monoclinic Cs₂PuBrCl₅ (Cm)
functional: PBEsol+U
remark: doubtful: it includes the strain energy of another functional's geometry
energy of mixing ΔE_mix (reference states: Cs₂PuCl₆ and Cs₂PuBr₆, both in space group P3̄m1): 2.157 meV per atom